First-principles data

As measured, VF4 (P21/c) has a formation enthalpy of -1340 kJ/mol. When vanadium fluoride (VF4) in P21/c, #14 is calculated with RPBE//rev-vdW-DF2 (remark: not checked against measurements; has imaginary modes; open d shells are described poorly without a U), the enthalpy of formation is -2.7 eV per atom.
When CH3CH2CHCH2 on Rh(111) is calculated with detailed balance with unit sticking on rev-vdW-DF2 (remark: this method missed its lab check on binding energies), the log10(k_des/s⁻¹) at 200 °C is 2.9, the log10(k_des/s⁻¹) at 300 °C is 5.4 and the log10(k_des/s⁻¹) at 400 °C is 7.1.
When polar orthorhombic ZrO2 (space group 29) with cation-site Er at 6.25% and compensating O vacancies on 1.56% of the O sublattice (stress-free, one quasi-random Zr30Er2O63 cell) is calculated with r²SCAN+rVV10, the mean static dielectric constant at fixed strain is 25.2, the static dielectric constant along the long a axis at fixed strain is 21.1, the static relative permittivity ε_r along the b axis at constant strain is 26.3 and the low-frequency dielectric constant along [001], the polar axis, at constant strain is 28.1.
When the gas-phase dissociation Mg(NH2)⁺ → Mg + NH2⁺ is calculated with ωB97M-V//ωB97X-D3(BJ) (remark: not checked against measurements), the fragmentation energy at 0 K is 5.85 eV.